DFT results

## rhombohedral ordered Cd0.2Zn0.8S0.6Se0.4 (R3m, rhombohedral)
DFT (PBEsol) results
mean electron mass: 0.13 electron masses

## monoclinic diyttrium triselenide (Y2Se3) (C2/c, monoclinic)
DFT (PBEsol) results
mean electron mass: 0.34 electron masses

## monoclinic Li4IrO4 (C2/m, monoclinic)
r2SCAN meta-GGA results
remark: not the ground state; doubtful
mean electron mass: 1.72 electron masses

## NaAg2BiBr4Cl2 (P1)
r2SCAN meta-GGA results
mean electron mass: 1.02 electron masses